Within rev-vdW-DF2, an ordered monolayer of the amine C4H11N (R-NH2 → RNH2*, R = butyl) on bare hexagonal La2O3(0001) (3.74 molecules per nm², 2 per cell) (remark: this kind of calculation missed its lab check) is found to have a monolayer thickness (from the uncoated surface's top atom to the molecules', not counting H) of 4.5 Å.
An ordered monolayer of the phosphonic acid C6H7O3P (R-PO(OH)2 → RPO3* + H2, R = phenyl) on bare NiAl(110) surface (areal density 4.33 nm⁻², 2-molecule supercell) was studied in rev-vdW-DF2 (remark: this kind of calculation missed its lab check), where its monolayer thickness (from the uncoated surface's top atom to the molecules', not counting H) equals 6.8 Å.
An ordered monolayer of the thiol C6H5F9S (R-SH → RS* + ½ H2, R = 1H,1H,2H,2H-perfluorohexyl) on clean Cu(100) (areal density 2.25 nm⁻², 1-molecule supercell) was studied in rev-vdW-DF2 (remark: this kind of calculation missed its lab check; without the metal adatoms that real thiolates bind), where its monolayer thickness (from the uncoated surface's top atom to the molecules', not counting H) equals 6.9 Å.
Within rev-vdW-DF2, an ordered monolayer of the carboxylic acid C12H24O2 (R-COOH → RCOO* + H*, R = undecyl, H* on a surface anion) on bare AlN(10-10) surface (areal density 3.24 nm⁻², 1-molecule supercell) (remark: this kind of calculation missed its lab check) is found to have a monolayer thickness (from the uncoated surface's top atom to the molecules', not counting H) of 11.1 Å.
Within rev-vdW-DF2, an ordered monolayer of the thiol C7H8S (R-SH → RS* + H*, R = benzyl, H* on a surface anion) on uncovered (10-10) surface of hexagonal wurtzite-type ZnO (areal density 2.98 nm⁻², 1-molecule supercell) (remark: this kind of calculation missed its lab check) is found to have a monolayer thickness (from the uncoated surface's top atom to the molecules', not counting H) of 5.6 Å.
Within rev-vdW-DF2, an ordered monolayer of the phosphonic acid C18H39O3P (R-PO(OH)2 → RPO3H* + H*, R = octadecyl, H* on a surface anion) on clean rutile GeO2(110) (areal density 3.74 nm⁻², 2-molecule supercell) (remark: this kind of calculation missed its lab check; sensitive to the slab's thickness; protons moved, so the layer isn't quite the equation's product) is found to have a monolayer thickness (from the uncoated surface's top atom to the molecules', not counting H) of 16.8 Å.
An ordered monolayer of the sulfonic acid C8H18O3S (R-SO3H → RSO3* + H*, R = octyl, H* on a surface anion) on bare tetragonal SrTiO3(001), SrO-ended (areal density 2.2 nm⁻², 2-molecule supercell) was studied in rev-vdW-DF2 (remark: this kind of calculation missed its lab check), where its monolayer thickness (from the uncoated surface's top atom to the molecules', not counting H) equals 6.4 Å.
Within rev-vdW-DF2, an ordered monolayer of the carboxylic acid C7H5F9O2 (R-COOH → RCOO* + H*, R = 1H,1H,2H,2H-perfluorohexyl, H* on a surface anion) on bare GaN(10-10) (2.03 molecules per nm², 1 per cell) (remark: this kind of calculation missed its lab check) is found to have a monolayer thickness (from the uncoated surface's top atom to the molecules', not counting H) of 5.7 Å.
An ordered monolayer of the alkyne C8H6 (R-C≡CH → RCC* + ½ H2, R = phenyl) on bare Ir(111) (5.24 molecules per nm², 2 per cell) was studied in rev-vdW-DF2 (remark: this kind of calculation missed its lab check), where its monolayer thickness (from the uncoated surface's top atom to the molecules', not counting H) equals 6.1 Å.
An ordered monolayer of the carboxylic acid C7H5F9O2 (R-COOH → RCOO* + ½ H2, R = 1H,1H,2H,2H-perfluorohexyl) on clean Al(111) (areal density 2.9 nm⁻², 1-molecule supercell) was studied in rev-vdW-DF2 (remark: this kind of calculation missed its lab check), where its monolayer thickness (from the uncoated surface's top atom to the molecules', not counting H) equals 9.0 Å.
Within rev-vdW-DF2, an ordered monolayer of the thiol C11H24OS (R-SH → RS* + ½ H2, R = 11-hydroxyundecyl) on clean Pt(111) (areal density 3.75 nm⁻², 1-molecule supercell) (remark: this kind of calculation missed its lab check) is found to have a monolayer thickness (from the uncoated surface's top atom to the molecules', not counting H) of 12.1 Å.
An ordered monolayer of the thiol C11H22S (R-SH → RS* + ½ H2, R = undec-10-enyl) on bare Co(0001) (5.44 molecules per nm², 2 per cell) was studied in rev-vdW-DF2 (remark: this kind of calculation missed its lab check), where its monolayer thickness (from the uncoated surface's top atom to the molecules', not counting H) equals 15.1 Å.
Within rev-vdW-DF2, an ordered monolayer of the thiol C10H5F17S (R-SH → RS* + ½ H2, R = 1H,1H,2H,2H-perfluorodecyl) on bare ZrN(100) surface (areal density 3.82 nm⁻², 2-molecule supercell) (remark: this kind of calculation missed its lab check) is found to have a monolayer thickness (from the uncoated surface's top atom to the molecules', not counting H) of 15.3 Å.
Within rev-vdW-DF2, an ordered monolayer of the phosphonic acid C12H11O3P (R-PO(OH)2 → RPO3H* + H*, R = biphenyl-4-yl, H* on a surface anion) on clean rutile SnO2(110) (areal density 2.33 nm⁻², 1-molecule supercell) (remark: this kind of calculation missed its lab check; sensitive to the slab's thickness; protons moved, so the layer isn't quite the equation's product) is found to have a monolayer thickness (from the uncoated surface's top atom to the molecules', not counting H) of 6.6 Å.
Within rev-vdW-DF2, an ordered monolayer of the sulfonic acid C6H6O3S (R-SO3H → RSO3* + ½ H2, R = phenyl) on bare Ni(111) (3.85 molecules per nm², 2 per cell) (remark: this kind of calculation missed its lab check) is found to have a monolayer thickness (from the uncoated surface's top atom to the molecules', not counting H) of 6.6 Å.
Within rev-vdW-DF2, an ordered monolayer of the carboxylic acid C13H26O2 (R-COOH → RCOO* + ½ H2, R = dodecyl) on bare RuAl(110) surface (areal density 3.19 nm⁻², 2-molecule supercell) (remark: this kind of calculation missed its lab check; r2SCAN+rVV10's magnetism here may be an artefact) is found to have a monolayer thickness (from the uncoated surface's top atom to the molecules', not counting H) of 11.4 Å.
Within rev-vdW-DF2, an ordered monolayer of the sulfonic acid C6H6O3S (R-SO3H → RSO3* + H*, R = phenyl, H* on a surface anion) on bare monoclinic ZrO2(001) (2.48 molecules per nm², 2 per cell) (remark: this kind of calculation missed its lab check; includes a rearrangement of the surface) is found to have a monolayer thickness (from the uncoated surface's top atom to the molecules', not counting H) of 4.3 Å.
Within rev-vdW-DF2, an ordered monolayer of the alkyne C8H6 (Ge-H* + R-C≡CH → Ge-CH=CHR*, R = phenyl) on Ge(111), with one H on each top Ge atom (4.81 molecules per nm², 2 per cell) (remark: this kind of calculation missed its lab check) is found to have a monolayer thickness (from the uncoated surface's top atom to the molecules', not counting H) of 7.0 Å.
Within rev-vdW-DF2, an ordered monolayer of the sulfonic acid C18H38O3S (R-SO3H → RSO3* + H*, R = octadecyl, H* on a surface anion) on bare β-Ga2O3(010) (4.37 molecules per nm², 3 per cell) (remark: this kind of calculation missed its lab check) is found to have a monolayer thickness (from the uncoated surface's top atom to the molecules', not counting H) of 20.9 Å.
An ordered monolayer of the carboxylic acid C7H5F9O2 (R-COOH → RCOO* + ½ H2, R = 1H,1H,2H,2H-perfluorohexyl) on clean Ag(111) (areal density 2.32 nm⁻², 1-molecule supercell) was studied in rev-vdW-DF2 (remark: this kind of calculation missed its lab check), where its monolayer thickness (from the uncoated surface's top atom to the molecules', not counting H) equals 6.8 Å.
An ordered monolayer of the carboxylic acid C5H10O2 (R-COOH → RCOO* + ½ H2, R = butyl) on uncoated θ-TaN(0001) whose outermost layer is Ta (areal density 3.84 nm⁻², 2-molecule supercell) was studied in rev-vdW-DF2 (remark: this kind of calculation missed its lab check; a carboxylate has bent over, and binds through its carbon too), where its monolayer thickness (from the uncoated surface's top atom to the molecules', not counting H) equals 5.7 Å.
Within rev-vdW-DF2, an ordered monolayer of the carboxylic acid C8H8O2 (R-COOH → RCOO* + H*, R = benzyl, H* on a surface anion) on bare α-Al2O3(0001) (5.11 molecules per nm², 2 per cell) (remark: this kind of calculation missed its lab check; includes a rearrangement of the surface) is found to have a monolayer thickness (from the uncoated surface's top atom to the molecules', not counting H) of 7.8 Å.
Within rev-vdW-DF2, an ordered monolayer of the carboxylic acid C8H8O2 (R-COOH → RCOO* + H*, R = benzyl, H* on a surface anion) on clean rutile TiO2(110) (areal density 3.49 nm⁻², 2-molecule supercell) (remark: this kind of calculation missed its lab check; sensitive to the slab's thickness) is found to have a monolayer thickness (from the uncoated surface's top atom to the molecules', not counting H) of 5.4 Å.
Within rev-vdW-DF2, an ordered monolayer of the phosphonic acid C7H9O3P (R-PO(OH)2 → RPO3H* + ½ H2, R = benzyl) on bare Ta(110) (3.72 molecules per nm², 2 per cell) (remark: this kind of calculation missed its lab check) is found to have a monolayer thickness (from the uncoated surface's top atom to the molecules', not counting H) of 7.3 Å.